Formula  Method  Remark  Log10 of an upper bound on the rate constant in cm³ molecule⁻¹ s⁻¹ (100 °C, high-pressure limit)  Log10 of an upper bound on the rate constant in cm³ molecule⁻¹ s⁻¹ (200 °C, high-pressure limit)  Log10 of an upper bound on the rate constant in cm³ molecule⁻¹ s⁻¹ (300 °C, high-pressure limit)  Log10 of an upper bound on the rate constant in cm³ molecule⁻¹ s⁻¹ (400 °C, high-pressure limit)
the gas-phase protolysis Hf(NH2)3F + NH3 → Hf(NH2)4 + HF  collision-limit rate theory on ωB97M-V//ωB97X-D3(BJ)  this method missed its lab check on rates; no saddle was found, and the real rate may be far lower  -26.5  -22.8  -20.3  -18.6
WH3Br2 + AlH3 → WH4Br + AlH2Br (gas-phase ligand exchange)  collision-limit rate theory on PW6B95-D3(BJ)//ωB97X-D3(BJ)  not checked against measurements; no saddle was found, and the real rate may be far lower; the pair may be trapped as a complex; strong spin-orbit coupling is left out  -9.4  -9.4  -9.3  -9.3
gas-phase proton-transfer reaction HfH3(CH3O) + H2 → HfH4 + CH3OH  collision-limit rate theory on ωB97M-V//ωB97X-D3(BJ)  this method missed its lab check on rates; no saddle was found, and the real rate may be far lower  -38.3  -31.9  -27.8  -24.8